According to transition-state theory on HSE06-D3(BJ)//r2SCAN+rVV10, the reaction Mo(PhEt)(PhEt·H)* + H2 → Mo(PhEt·H)(H2)* + PhEt (with the co-reactant's H-H bond parted) on amorphous SiO2 with 4.1 OH per nm², carrying the product of O-H* + Mo(PhEt)2 → O-Mo(PhEt)(PhEt·H)* (1.45 nm² slab cell, gas phase at 10 Pa) (remark: not checked against measurements; a lower path may exist; a structure isn't fully relaxed; one patch of a glass that a learned potential made; the adsorbed product is no minimum; the precursor's own reaction is doubtful; the slab has a lower form; with estimated vibrations) has a log10 of net reaction events per site per second at 150 °C, disregarding competing reactions of -16.8, a log10 of net reaction events per site per second at 250 °C, disregarding competing reactions of -12.1, a log10 of net reaction events per site per second at 350 °C, disregarding competing reactions of -8.9 and a log10 of net reaction events per site per second at 450 °C, disregarding competing reactions of -6.7.